Computed values

Calculations on decomposition of adsorbed CH₃OH to adsorbed CH₃ and adsorbed OH on Mo(110) with 5.3 preadsorbed Cl atoms per nm² (1.12 nm² cell) with r2SCAN+rVV10//rev-vdW-DF2 (remark: not checked against measurements; the layer rearranges into a higher form than its reference, and a lower one may exist) yield an energy change of the surface reaction, each species adsorbed on its own of -1.33 eV.
Calculations on the reaction O-H* + GaCl3 → O-GaCl2* + HCl (first ligand exchange) on hydroxylated rutile SnO2(110), with 4.7 terminal OH and 4.7 bridging OH per nm² (1.29 nm² cell) with HSE06-D3(BJ)//r2SCAN+rVV10 (remark: not checked against measurements; sensitive to the slab's thickness) yield an overall reaction energy, from separated reactants to separated products of -0.52 eV, a reaction energy from separated reactants to separated products, best site found of -0.89 eV, an energy of the adsorbed products relative to the separated reactants, before desorption of -0.95 eV and a desorption energy E_des (gaseous product) of 0.43 eV.
With RPBE//r2SCAN+rVV10, we obtain for the etch step CCl4(g) → CCl3 (on 2 Mg) + Cl (on 2 Mg), where the CCl3 is held only through its Cl, with no bond from its C to the surface (CCl4 breaking its C-Cl bond) on MgO(100) (clean surface) (1.41 nm² cell) (remark: not checked against measurements; a far lower form of the product probably exists) an E_rxn (product minus isolated reactants) of 1.73 eV.
Calculations on cleavage of fluorine from surface-bound AlHF₂, with AlHF and F both staying adsorbed, on Ni₂Al₃(10-11) terminated by aluminum with RPBE//rev-vdW-DF2 (remark: this method puts whole depositions too far uphill) yield an energy change of the surface reaction, each species adsorbed on its own of 0.03 eV.